{"formula": "substitutional P on Al sites at the (101)[010] symmetric tilt grain boundary of θ-phase CuAl₂", "case": "substituting for Al 2.0 Å from the boundary plane, one solute atom per 0.92 nm²", "xc": "r2SCAN", "remark": "not checked against measurements; a lower structure of the clean boundary exists; the solute relaxes over 1 Å off that site", "segregation energy from a substitutional site in bulk CuAl2 (negative if bound) [eV]": 0.31}